{"compound": "monoclinic HfO2(010) between Pt(111) electrodes", "system": "Pt atom (bonded to 1 H at 1.58 Å and 9 Pt at 2.68 to 3.08 Å; bonded to the added H; in the electrode's outer plane) at H on O's site (1.7 Å into the monoclinic HfO2(010) from the electrode's outer plane) in a stack", "method": "r2SCAN ΔSCF", "remark": "atoms' shifts narrowly missed their lab check; one small model of the interface", "Pt 4f core-level shift relative to the same atom in the defect-free structure [eV]": 0.41}